First-principles data

Au3Nb electrode on HfO2 / r2SCAN meta-GGA (remark: a learned potential made the glass; this method failed a lab check: effective work function on HfO₂) / Φm,eff 4.598 eV
Hf3Cu electrode on ZrO2 / r2SCAN meta-GGA (remark: a learned potential made the glass) / Φm,vac (separated metal slab) 3.655 eV / work of separation with slabs frozen at the interface geometry 4.095 J/m2
film of hexagonal La(0001) on fergusonite GdNbO4(22-1) / r2SCAN+rVV10 / shortest nearest-neighbor distance across the interface 2.39 Å / dipole-induced potential shift at the interface -0.17 eV
Au(001)/CeO2(110) interface / r2SCAN+rVV10 / equilibrium interface separation deq 2.44 Å
orthorhombic RuSb2(110)/orthorhombic InPO4(001) interface / r2SCAN+rVV10 with HSE06 band edges / VBO (RuSb2 − InPO4) 1.85 eV / CBO (RuSb2 − InPO4) -2.15 eV
a-SiO2/largely crystalline HfO2 stack with a dipole layer of 50% Ce/50% Ga oxide / r2SCAN with HSE06's opening (remark: a learned potential made the glass) / computed slab energy gap (Ec − Ev) 2.777 eV
largely disordered Hf3Ni electrode on Al2O3, with 7 O/nm² at the interface / r2SCAN meta-GGA (remark: a learned potential made the glass) / Φm,vac (separated metal slab) 3.733 eV
monolayer MoSi2N4 on In(001) / r2SCAN+rVV10 with HSE06 band edges (remark: this method failed a lab check: a barrier's change between two contacts, against spectra) / Schottky barrier Φn 0.268 eV / Schottky barrier Φp 2.109 eV